{"formula": "Mo(110) surface under thermal ALD of Mo with MoF6, CH3CH2I and H2 supplied in turn", "case": "doses: 10 Pa for 2 s then 100 Pa for 10 s then 100 Pa for 10 s, with 5 s purges", "xc": "a mean-field microkinetic model on RPBE//rev-vdW-DF2 (worse than guessing on published processes)", "remark": "this model missed its lab check; self-limited growth", "net Mo gain per ALD cycle at a substrate temperature of 300 °C [atoms/nm²]": 2.1, "net Mo gain per ALD cycle at a substrate temperature of 400 °C [atoms/nm²]": 2.1}
{"formula": "thermal ALD process for Mo3Si with MoI4 as the first precursor and SiH3Cl as the second reactant on Si-terminated Mo3Si(110)", "case": "doses: 10 Pa for 2 s then 100 Pa for 10 s, with 5 s purges", "xc": "a mean-field microkinetic model on rev-vdW-DF2 (worse than guessing on published processes)", "remark": "this model missed its lab check; growth from the precursor alone may be false; some by-products' volatility is assumed; by-products leave only because the model's crowding weakens their binding; self-limited growth, off the film's composition", "net Mo gain per ALD cycle at a substrate temperature of 100 °C [atoms/nm²]": 7.1, "net Si gain per ALD cycle at a substrate temperature of 100 °C [atoms/nm²]": 14}